Formula	Space group	System	Method	IP [eV]
LiSrP	P63/mmc	(11-20) surface, 6.5 Å film	TASK	3.3
Ti2RuNiSb2 (titanium ruthenium nickel antimonide)	I-42d, #122	(110)-oriented surface, film thickness 8.5 Å	DFT-r2SCAN	4.3
InAl4P5	I-4	(100) surface, 4.4 Å film	rMS-RPBEl	5.7
Cs2AgIrCl6 (cesium silver iridium chloride)	Fm-3m, #225	(110)-oriented surface, film thickness 7.1 Å	optB88-vdW	5.5